{"formula": "alpha-quartz SiO2", "sg": "P3221", "case": "Ga on Si's site next to interstitial Cu, charge 0, atom: Cu with 4 O at 1.98 to 2.41 Å, part of the defect", "xc": "r²SCAN ΔSCF", "remark": "such values missed their lab check, which had only other elements", "Cu 2p XPS chemical shift vs. interstitial Cu (q = +1) [eV]": -1.59, "initial-state Cu 2p binding-energy shift with respect to the Cu interstitial with charge +1 [eV]": -1.64, "final-state component of the Cu 2p CLS (vs. Cu_i with q = +1) [eV]": 0.05}
{"formula": "amorphous oxide of In and Zn in the atomic ratio 1:2", "case": "O atom (bonded to 2 In and 2 Zn; 2.91 Å from the defect) at an O vacancy holding one H (charge +1; as H on metal; the missing O was bonded to 1 In and 3 Zn; nearest metals Zn at 1.9 Å, Zn at 2.0 Å, In at 2.3 Å, Zn at 2.6 Å and Zn at 3.4 Å)", "xc": "r²SCAN", "remark": "such values missed their lab check; a learned potential made the glass", "C_Q (e²qQ/h) of ¹⁷O [MHz]": 2.35, "η (EFG)": 0.39}
{"formula": "iridium monosilicide", "sg": "Pnma, no. 62", "case": "potassium dopant on an iridium site", "xc": "r²SCAN", "remark": "not checked against measurements", "K impurity formation energy, referenced to bulk K and bulk Ir [eV]": 5.56}
{"formula": "wurtzite aluminium nitride", "case": "complex formed by a silicon dopant on an aluminum site and a vacant aluminum site, charge 0, spin 1, about C1 symmetry, nucleus: N with 3 Al at 1.86 to 1.89 Å, 3.51 Å from the atom with the most spin", "xc": "HSE", "¹⁴N A-tensor eigenvalue of smallest magnitude [MHz]": -3.18, "intermediate-magnitude principal value of the ¹⁴N hyperfine tensor [MHz]": -3.33, "¹⁴N hyperfine A-tensor eigenvalue with the largest absolute value [MHz]": 51.4, "core-polarization correction to the ¹⁴N Fermi-contact hyperfine coupling [MHz]": -18.1}